Task: estimate the PBEsol ΔSCF on r2SCAN+rVV10 geometries result for a surface O atom (bonded to H and Si, and to Al of the adsorbate; donating an H bond to O; level with the adsorbate-free surface's top heavy atom) beside intact adsorbed Al2Cl6 on α-cristobalite SiO$_{2}$(101) with 4.9 Q³ silanols/nm² (coverage = 0.61/nm2) (remark: its lab check passed, but had no case like this; partly dissociated, with a bond stretched by over 18%; at best metastable, as a reacted form is lower).
Answer: binding energy E$_{b}$ of the oxygen 1s level with respect to the vacuum level of the surface without adsorbates (calibrated to one measured line) 540.25 eV and O 1s binding energy shift relative to the substrate peak 2.31 eV